DFT results

initially clean wurtzite ZnO (10-10) with 1.5 O per nm² replaced by Br at 2 Br per O, surface unit cell of 1.34 nm² / r²SCAN+rVV10 (remark: a rebuilt layer, which a real surface needn't reach; from a provisional projection) / ⟨ICOHP⟩ of Br–Zn bonds, added Br bound to 3 Zn -1.28 eV / ⟨ICOBI⟩(Br–Zn), added Br, CN_Zn = 3 0.21